Calculated properties

r2SCAN meta-GGA predicts that Ba4SrAu4 (C2/m) has a nearest-neighbour Ba–Au distance of 3.24 angstrom and a nearest-neighbour Sr–Au distance of 3.24 angstrom.

HSE06 hybrid DFT gives calcium hafnate (CaHfO<sub>3</sub>) (No. 140) a computed electronic band gap of 5.82 eV.

r2SCAN meta-GGA gives SrLaRhO4 (I4mm) an interband transition threshold of 1.53 eV, a solar absorptance α<sub>s</sub> (opaque) of 79 %, a light transmittance τ<sub>v</sub> of a 10 nm layer of 69 %, a width of the photon-energy range with hyperbolic dispersion of 0.00 eV and a mean imaginary dielectric constant ε₂ due to interband transitions at wavelengths of 800 to 2500 nm of 0.21.

r2SCAN+rVV10 predicts that C12H14Br2CdN2 (P21/c) has a formation enthalpy of -0.16 eV/atom.

r2SCAN+U predicts that K<sub>2</sub>Cu<sub>2</sub>(SO<sub>4</sub>)<sub>3</sub> (No. 19) has a nearest-neighbour S–O distance of 1.45 angstrom, a nearest-neighbour Cu–O distance of 1.93 angstrom and a nearest-neighbour K–O distance of 2.68 angstrom.

r2SCAN meta-GGA predicts that NpSi (No. 62) has an average QTAIM atomic volume of Np of 23.7 Å3 and an average QTAIM atomic volume of Si of 21.5 Å3.

r2SCAN meta-GGA gives the 99Ru Mössbauer spectrum of tetragonal IrRuCaB2 (I-4m2, no. 119) an isomer shift at Ru nuclei with respect to a metallic Ru absorber of -0.19 mm/s, an e²qQ for Ru of 0.90 mm/s, an EFG tensor eigenvalue V<sub>zz</sub> for Ru of 11.6 ×10²¹ V/m² and a quadrupole asymmetry parameter for ruthenium of 0.00.

r2SCAN meta-GGA predicts that Ba<sub>3</sub>Sr<sub>6</sub>In (No. 11) has a Ba 5p orbital occupancy per atom of 6.0, a Ba 5p-band center vs. E<sub>F</sub> (occupied states) of -14.76 eV, an In 5s orbital occupancy per atom of 1.7, an In 5s-band center vs. E<sub>F</sub> (occupied states) of -5.00 eV, an In 5p orbital occupancy per atom of 3.4 and an In 5p-band center vs. E<sub>F</sub> (occupied states) of -0.96 eV.